DFT results

## TiI4 adsorbed on hydroxylated α-Al2O3(0001), with 15.3 bridging OH per nm², coverage 0.73 per nm², intact
r²SCAN+rVV10 results
net QTAIM charge of the adsorbate: -0.06 e
E$_{vac}$(after adsorption) − E$_{vac}$(before adsorption): 1.91 eV

## reaction 2 [Al(CH3)2Cl]2(g) + NiCl2(g) → NiAl(s) + 3 Al(CH3)Cl2(g) + 5 CH3(g)
ωB97M(2) with measured sublimation enthalpies and rev-vdW-DF2's formation energy of the solid results
remark: the same calculation in ωB97M-V missed its lab check
ΔH_298K for the reaction: 7.17 eV

## diamond(100)(2×1) + 19.8 H/nm², adsorbed on the bare symmetric-dimer surface, reaction H(g) → H(surface), periodic surface cell, 1.01 nm² in area
RPBE//r²SCAN+rVV10 results
remark: r2SCAN+rVV10 missed its lab check on metals; a rebuilt layer, which a real surface needn't reach; r2SCAN+rVV10's magnetism here may be an artefact
mean reaction energy between zero coverage and this coverage: -3.64 eV

## added Sc atom in a-SiO$_{2}$, q = +3, average of the lowest-energy sites of the cells
r2SCAN results
remark: a learned potential made the glass
net atomic charge of Sc from Bader analysis: 2.17 e
total spin moment of the cell: 0 μB

## reaction of F⁻(aq) with the low-k SiOCH model cluster SiF$_{3}$-CH$_{3}$ that breaks the Si–C bond, 1 M etchant, 2 more waters treated explicitly, associative channel
ωB97M-V/C-PCM//B3LYP-D4 results
remark: this method missed its lab check
ΔG of the reactant complex vs. separated reactants (25 °C): 40.5 kJ mol⁻¹
free energy ΔG of the reaction intermediate referenced to infinitely separated reactants (adduct, 25 °C): -23.3 kJ mol⁻¹
Gibbs energy of the second transition state relative to the separated reactants (Si-O forms, Si-C breaks and H transfer, 25 °C): 104.8 kJ/mol
Gibbs free energy of the product complex relative to the separated reactants at 25 °C: -128.7 kJ mol⁻¹

## BaPd [Cmcm], r2SCAN structure, axes a < c < b
PBEsol + Boltzmann transport with a constant mean free path results
remark: not checked against measurements
transverse orbital magnetoresistance Δρ/ρ at Bλ = 100 T nm (averaged over three axes): 5.8 %
transverse orbital magnetoresistance Δρ/ρ at Bλ = 1000 T nm (averaged over three axes): 120 %
relative resistivity change from orbital motion in a longitudinal magnetic field, averaged over three axes at Bℓ = 100 T nm: 2.1 %
relative resistivity change from orbital motion in a longitudinal magnetic field, averaged over three axes at Bℓ = 1000 T nm: 25 %

## hexagonal La$_{2}$O$_{3}$, nickel in an interstitial position (Ni$_{i}$)
r²SCAN with HSE06 band edges results
remark: a lower state may be missing; less sure for a partly filled d or f shell; r2SCAN misplaces the host's 4f levels; the host's gap may be too narrow
(1+/2+) CTL above the VBM: 2.51 eV
(1+/2+) CTL below the CBM: 2.77 eV
(0/1+) CTL above the VBM: 2.84 eV
(0/1+) CTL below the CBM: 2.44 eV
(2-/0) CTL above the VBM: 4.70 eV
(2-/0) CTL below the CBM: 0.58 eV

## SiO$_{2}$(101) (α-cristobalite, single SiOH: 4.9 nm⁻²), Cl atom (bonded to Mo; one of 4 alike) of intact adsorbed MoOCl4, coverage = 0.61/nm2
r²SCAN ΔSCF on r²SCAN+rVV10 geometries results
remark: its lab check passed, but had no case like this
chlorine 2p3/2 ionisation energy referred to the adsorbate-free surface's vacuum level after calibration against a single measured line: 204.74 eV

## amorphous InGaZnO$_{4}$ cooled from the melt at 270 K/ps, In atom (bonded to 5 O at 2.04 to 2.39 Å), melt-quench model no. 2, without defects
r²SCAN with semicore states results
remark: such values missed their lab check, which had only other elements; a learned potential made the glass
nuclear quadrupole interaction constant C_Q(¹¹⁵In): 194 MHz

## clean Si(001)-2×1, with one As atom in the nearest like top site that isn't bonded to the site, reaction PH3(g) → PH2* + H* (dissociative adsorption) at the two atoms of one dimer (bare Si and bare Si), 2.36 nm² cell
transition-state theory on RPBE//r²SCAN+rVV10 results
remark: r2SCAN+rVV10 missed its lab check on barriers
log10 r (r in s⁻¹ per free site), from the gas phase at 1 Torr and 600 °C: 2.2
log10 r (r in s⁻¹ per free site), from the gas phase at 1 Torr and 800 °C: 2.3
log10 r (r in s⁻¹ per free site), from the gas phase at 1 Torr and 1000 °C: 2.4

## rutile F$_{2}$Mg, magnesium-site yttrium (YMg)
r²SCAN with HSE06 band edges results
remark: a further charge may be stable; this method missed its lab check
q$_{max}$ (stable charge states): 1 e
lowest stable defect charge state: 0.00 e

## gaseous CoCl2(AsH3), name: (arsine)dichlorocobalt
ωB97X-D3(BJ) results
centre-to-ligand Co–Cl distance: 2.145 Å
Co-As internuclear distance: 2.495 Å
minimum bond angle θ(As–Co–Cl): 99 °
widest As–Co–Cl angle: 105 °
chlorine–cobalt–chlorine angle: 156 °

## wurtzite AlN with Y on 16.7% of the cation sites, (0001) film at +3% biaxial strain, one quasi-random Al40Y8N48 cell
r²SCAN+rVV10 results
remark: this method missed its lab check
high-frequency relative permittivity ε$_{∞}$ perpendicular to c: 4.78
ε$_{∞}$ parallel to c: 4.89

## gas-phase dissociation InMe2(OPh)⁺ → InMe2⁺ + OPh
ωB97M-V//ωB97X-D3(BJ) results
remark: not checked against measurements
energy change on dissociation at 0 K: 1.58 eV

## hexagonal GeO$_{2}$, missing germanium atom (VGe), charge -3, spin 1/2, about C1 symmetry, nucleus: Ge with 4 O at 1.73 to 1.74 Å, 4.46 Å from the atom with the most spin
PBEsol on HSE06 geometries results
remark: this charge is never the stable one; another electronic state than HSE06's
e²qQ/h of ⁷³Ge: 6.34 MHz
net unpaired spin inside the atomic Voronoi polyhedron: 0.001 electrons

## bare (0001) face of ruthenium, reaction Ru(EtCp)2 → C14H17Ru* + H* (by C-H scission; Ru(EtCp)2 = bis(ethylcyclopentadienyl)ruthenium) at a full inhibitor layer of methoxytrimethylsilane (bound by SiMe3(OMe) → SiC4H11O* + ½ H2; 2.5 per nm²), less one molecule per cell,, 1.57 nm² of surface per supercell
rev-vdW-DF2//r²SCAN+rVV10 results
remark: not checked against measurements
reaction energy with the products still adsorbed, referenced to the separated reactants: -0.62 eV

## Cu [Fm-3m], interstitial N paired with Zn substituting for Cu, 108-atom host supercell
PBEsol on rescaled r²SCAN geometries results
remark: not checked against measurements
E$_{b}$ of the most stable configuration found (E$_{b}$ > 0 for attraction): 0.009 eV

## amorphous indium gallium zinc oxide with an atomic ratio of In:Ga:Zn = 1:1:2, Zn atom (bonded to 4 O; 3.21 Å from the defect) at an O vacancy holding one H (charge -1; as H on metal; the missing O was bonded to 1 Ga and 2 Zn; nearest metals Ga at 1.8 Å, Zn at 2.0 Å, Zn at 2.6 Å, Zn at 3.2 Å and Zn at 3.7 Å)
HSE06 on r²SCAN geometries results
remark: such values missed their lab check; a learned potential made the glass; it may ionize in a larger cell; metals trap two of the electrons, and in HSE06 such forms are almost never as stable as charge +1; includes a lasting rearrangement of the glass
⁶⁷Zn quadrupole coupling constant (C_Q): 16.4 MHz

## Al$_{3}$Ti [I4/mmm], aluminum-site copper (CuAl), Al 2b site, D0_22 structure
RPBE results
remark: not checked against measurements
defect formation energy relative to the lowest-energy Cu site at the Al-rich limit where a native defect becomes spontaneous: 1.30 eV
defect formation energy relative to the lowest-energy Cu site at the Ti-rich limit where a native defect becomes spontaneous: 0.33 eV
E$_{f}$ − E$_{f}$,min for Cu sites at mid-range chemical potentials: 0.33 eV

## gas-phase reaction WF6 + cyclo[OSiH2OSiH2] → W(OSiH2OSiH2F)F5, second reactant: a molecular model of a siloxane ring of two Si; surface modeled: silica
ωB97M-V//ωB97X-D3(BJ) results
remark: not checked against measurements
reaction enthalpy ΔH$_{r}$ (298 K): -174.3 kJ mol⁻¹
reaction Gibbs energy Δ$_{r}$G at 100 °C and 1 bar: -132.5 kJ mol⁻¹
reaction Gibbs energy Δ$_{r}$G at 200 °C and 1 bar: -119.5 kJ mol⁻¹
reaction Gibbs energy Δ$_{r}$G at 300 °C and 1 bar: -106.4 kJ mol⁻¹
reaction Gibbs energy Δ$_{r}$G at 400 °C and 1 bar: -93.1 kJ mol⁻¹

## otherwise H-covered Si(110), reaction SiH2Cl2(g) → SiHCl2* + H* (dissociative adsorption) at two bonded surface atoms (bare Si and bare Si), 1.25 nm² cell
r²SCAN+rVV10 results
R(Si-Si) in the transition-state geometry, new bond: 2.94 Å
transition-state interatomic distance of the H–Si bond made in the reaction: 1.65 Å
R(Si-H) in the transition-state geometry, bond broken: 1.65 Å
lower bound on the TS imaginary frequency: 117 cm^-1

## β-N$_{4}$Si$_{3}$, nitrogen-site carbon neighboring a missing nitrogen atom (CN–VN), charge 0, on the N site with 3 Si at 1.73 Å and the N site with 3 Si at 1.73 to 1.74 Å, atom: N with 3 Si at 1.70 to 1.75 Å, 2.9 Å from the defect
r²SCAN ΔSCF results
remark: such values missed their lab check
N 1s binding energy shift with respect to the corresponding site in the pristine bulk: 0.23 eV
N 1s XPS chemical shift vs. the mean of all nitrogen sites in the defect-free crystal: 0.33 eV
N 1s BE shift due to initial-state effects, relative to the same lattice site in the pristine bulk: 0.33 eV
final-state relaxation contribution to the N 1s BE shift from the perfect-lattice value at the same site: -0.10 eV

## amorphous indium gallium zinc oxide with an atomic ratio of In:Ga:Zn = 1:4:1, O atom (bonded to 3 Ga at 1.89 to 1.93 Å), melt-quench model no. 1, without defects
LAK on r²SCAN geometries results
remark: such values missed their lab check; a learned potential made the glass
oxygen-17 quadrupolar coupling C_Q: 6.12 MHz

## adsorbate-free W (110) facet, surface W atom (bonded to 10 W, and to O of the adsorbate; 0.1 Å above the adsorbate-free surface's top heavy atom; one of 6 alike) beside intact adsorbed RuO4, coverage = 0.88/nm2
r²SCAN ΔSCF on r²SCAN+rVV10 geometries results
remark: its lab check passed, but had no case like this; partly dissociated, with a bond stretched by over 18%; at best metastable, as a reacted form is lower
BE(W 4f7/2) relative to the Fermi edge with single-line experimental calibration: 31.40 eV
W 4f7/2 CLS relative to the substrate component: 0.01 eV
W 4f7/2 CLS in the initial-state approximation, relative to the substrate peak: 0.20 eV
final-state contribution to the W 4f7/2 core-level shift relative to the substrate peak: -0.19 eV